First-principles data

compound	symmetry	system	functional	remark	result
silicon (100)-(2×1) surface with one NH2 group and one hydrogen atom per dimer and the groups lined up on one side of the row	-	band of the antisymmetric Hf-Cl stretch of Cl bonded to Hf (mixed with the motion of the slab's own bonds; one mode per cell) at the reacting site after the step N-H* + HfCl4 → N-HfCl3* + HCl, lateral cell size 1.2 nm²	r2SCAN+rVV10	the product may have lower forms; less sure, as it couples to atoms that were held	harmonic frequency ω 332 cm⁻¹; harmonic wavenumber after deuteration (H → D) 328 cm⁻¹
β-silicon nitride	-	(B(Si) + V(N)) complex, charge +2, Cs symmetry, local vibrational mode: the only one, mainly a stretch of N-B	PBEsol at r2SCAN's lattice	may lie within the host's longitudinal optical band	harmonic frequency ω 1178 cm⁻¹
α-cristobalite SiO2(101) slab bearing 4.9 single silanols (≡Si-OH) per square nanometer of surface	-	band of the bend of OH bonded to Hf and Si (one mode per cell) at the reacting site after the step O-HfCl3* + H2O → O-HfCl2(OH)* + HCl (earlier: HfCl4 binds at O-H and loses Cl as HCl), lateral cell size 1.6 nm²	rev-vdW-DF2	such values missed their lab check in r2SCAN+rVV10; the product may have lower forms	harmonic frequency ω 1020 cm⁻¹
α-Al2O3	R-3c	Ga on Al's site next to interstitial H, charge -1, C3 symmetry, local vibrational mode: the highest of 2, mainly a stretch of Ga-H	PBEsol at r2SCAN's lattice	rough, as the stretch pulls hard on its neighbours	harmonic frequency ω 2138 cm⁻¹
monoclinic gallium(III) oxide	-	(Be(Ga) + H(i)) complex, charge +1, at a 4-fold site of Ga, C1 symmetry, local vibrational mode: the 3rd highest of 3, mainly a stretch of O-Be	HSE06 at r2SCAN's lattice	its lab check passed, but had no case like this; may lie within the host's longitudinal optical band	harmonic frequency ω 843 cm⁻¹
polar orthorhombic hafnia	No. 29	(Si(Hf) + H(i)) complex, charge -1, C1 symmetry, local vibrational mode: the 3rd highest of 6, a bend or wag of H across its bond to Si	r2SCAN meta-GGA	-	harmonic frequency ω 951 cm⁻¹; harmonic vibrational frequency with silicon-30 substituted for the defect's silicon-28 atom 949 cm⁻¹; harmonic wavenumber after ¹⁶O → ¹⁸O isotopic substitution of one oxygen atom 1.64 Å from the defect's silicon 937 cm⁻¹
bixbyite In2O3(111) hydroxylated to 3.4 bridging OH groups per nm²	-	band of the O-H stretch of weakly hydrogen-bonded OH bonded to three In (the higher in wavenumber of 2 such; one mode per cell) at the reacting site after the step O-H* + HfCl4 → O-HfCl3* + HCl, lateral cell size 1.8 nm²	r2SCAN+rVV10	such values missed their lab check in r2SCAN+rVV10; the product may have lower forms	harmonic frequency ω 3647 cm⁻¹; harmonic wavenumber after deuteration (H → D) 2656 cm⁻¹
Ge(100)-(2×1)-H phase with all dimers doubly occupied as H–Ge–Ge–H	-	band of the antisymmetric C-H stretch of CH3 bonded to N (the lower in wavenumber of 2 such; 9 modes per cell) at the reacting site after the step Ge-H* + Hf(NMe2)4 → Ge-Hf(NMe2)3* + HNMe2, lateral cell size 1.3 nm²	r2SCAN+rVV10	the product may have lower forms	intensity-weighted mean harmonic frequency 2988 cm⁻¹; anharmonic wavenumber estimated from a Morse potential 2856 cm⁻¹; harmonic wavenumber after deuteration (H → D) 2213 cm⁻¹